According to GGA-PBEsol, LaPd₂Ge₂ (#139) ([001] axis strained uniaxially by -1.5%) has an average volume per atom of 18.9 Å^3/atom. According to MEAM (force field), Co₅Pd₃ (#12) has a B0 of 270 GPa. At the GGA-PBE level, a sheet of BiGaTe₃ (remark: doubtful) shows an electron affinity (EA) of 4.95 eV. According to LDA, MoO₂ (#136) (in the HfO₂ lattice) has an average DOS within approximately ±0.2 eV of the Fermi level of 0.940 states/eV per atom.